First-principles data

Compound, Space group, System, Functional, Remark, Result, measured
TaNbC2, P4/mmm, -, r2SCAN, -, density of states within about 0.2 eV of the Fermi level 0.321 states/eV per atom; mean Fermi velocity 8.945 10⁵ m/s, -
Sr3As4, "Fdd2, orthorhombic", lattice fixed to that of Sr3P4, r2SCAN, -, calculated band gap 0.7 eV, -
Pd4Y3, "R-3, rhombohedral", "uniaxially strained by +4.5% along [0001], zero transverse strain", LDA, -, "density of states within about 0.4 eV of the Fermi level 0.521 states/eV per atom; energy relative to the unstrained cell 19.93 meV/atom; uniaxial stress, positive in tension 6.796 GPa", -
magnesium monoxide, "Fm-3m, cubic", -, PBE, -, density 3.495 g/cm³; mean distance to the nearest neighbour 2.123 Å; lattice constant a 4.247 Å; mean distance from the O site to its 6 nearest neighbours 2.123 Å, "density = 3.6 g/cm³ (periclase, 298 K), a = 4.21 Å (face-centered cubic, single crystal)"
AgNa2KO2, "I4mm, tetragonal", -, MACE-MPA-0 (machine-learned potential), without LO-TO splitting, top optical phonon 484 cm⁻¹, -
AgScF4, R-3m, on the lattice of NaScF4, PBE, -, calculated band gap 2.5 eV, -
ReMoS4, "P-3m1, trigonal", -, SevenNet-l3i5 (machine-learned potential), doubtful: it includes the strain energy of another functional's geometry, energy of formation -0.6 eV per atom, -
Mn5Zr5Si6, "P31m, trigonal", -, PBE, -, density 5.921 g/cm³; mean distance to the nearest neighbour 2.522 Å; lattice constant a 7.398 Å; lattice constant c 5.320 Å; mean distance from the Zr site to its first shell of neighbours 2.989 Å, -